isolated neutral Se–W diatomic system, b = 0 trajectory on the lowest electronic state found, as a function of relative translational energy
functional: scalar-relativistic r2SCAN
remark: not checked against measurements
distance of closest approach r_0 at E = 1000 eV: 0.673 Å
distance of closest approach r_0 at E = 3000 eV: 0.4986 Å

4H-SiC in P63mc, Si-site W (W_Si), at the 2a Wyckoff position with 4 C nearest neighbours, average distance 1.88 Å
functional: r2SCAN with HSE06 band edges
remark: spin-orbit coupling matters here, and is left out; less sure for a partly filled d or f shell; the host's gap may be too narrow
E(2+/1+) - E_VBM: 1.20 eV
E_CBM - E(2+/1+): 1.94 eV
E(1+/0) - E_VBM: 1.79 eV
E_CBM - E(1+/0): 1.35 eV
observed: SiC (4H, P63mc): defect level below the conduction band = 1.45 eV (for W, deep donor (+/0), approximate optical photoionization threshold, photo-induced absorption threshold)